First-principles data

| compound | system | theory | remark | result |
|---|---|---|---|---|
| hydroxyl-covered α-Al₂O₃(1-102) bearing 4.1 bridging and 4.1 terminal OH per nm² | surface Al atom (bonded to 5 O, and to N of the adsorbate; 1.6 Å below the adsorbate-free surface's top heavy atom) beside intact adsorbed aniline, θ = 0.82 nm⁻² | HSE06 ΔSCF on r2SCAN+rVV10 geometries | its calibration, in a metal, may not carry over | core-level Al 2p3/2 binding energy (from the vacuum level of the adsorbate-free surface, calibrated to one measured line) 78.95 eV |
| adsorbate-free Al(111) | surface Al atom (bonded to 3 Al, and to O, C and W of the adsorbate; 0.9 Å above the adsorbate-free surface's top heavy atom) beside reacted W(CO)6 (split into C6O5W (on Al) and O (on Al)), θ = 0.91 nm⁻² | PBEsol ΔSCF on r2SCAN+rVV10 geometries | its lab check passed, but had no case like this; other products may be lower | core-level Al 2p3/2 binding energy (from the Fermi level, calibrated to one measured line) 72.97 eV; core-level Al 2p3/2 binding-energy shift (relative to the substrate's own line) 0.33 eV |